Calculated properties

Task: estimate the r2SCAN meta-GGA result for SrNi₂Ge₂ (strontium nickel germanide) (P4/nmm).
Answer: 3d orbital population per Ni atom (occupied states) 8.9, barycentre of the filled part of the Ni 3d band referenced to the Fermi energy -1.92 eV, 4s orbital population per Ge atom (occupied states) 1.6, barycentre of the filled part of the Ge 4s band referenced to the Fermi energy -8.76 eV, 4p orbital population per Ge atom (occupied states) 3.2 and barycentre of the filled part of the Ge 4p band referenced to the Fermi energy -3.04 eV

Q: What does r2SCAN+rVV10 give for K3NpZr2Te6 (P-1)?
A: The magnetisation μ_0M is 0.18 T and the electron spin polarisation at ε_F is 71 %.